Simulation summary

## a-TiO$_2$, one H2 molecule, passing through a ring of 5 Ti and 5 O at one periodic cell's bottleneck, centred 1.64 Å from the nearest atom of the undisturbed structure, closest contact 1.85 Å between H of the gas and O of the glass
transition-state theory on r2SCAN+rVV10 results
remark: not checked against measurements; a learned potential made the glass; for the intact gas, which may also react with the glass; a lower path may be missing; uncertain by an order of magnitude or more; a real film may be far more permeable
log10 of that cell's dilute-gas permeability in mol/(m s Pa) at 25 °C: -45.3
log10 of that cell's dilute-gas permeability in mol/(m s Pa) at 200 °C: -33.6
log10 of that cell's dilute-gas permeability in mol/(m s Pa) at 400 °C: -27.7

## normal-density amorphous SiO$_2$ generated by bond switching, one H2O molecule
transition-state theory on r2SCAN+rVV10 results
remark: not checked against measurements; the glass is a bond-switching model; may hold only below about 10^4 Pa; uncertain by an order of magnitude or more; a real film may be far more permeable; in some cells a lower path may be missing
log₁₀[P/(mol m⁻¹ s⁻¹ Pa⁻¹)] for the dilute gas at 25 °C, 5-cell median: -18.3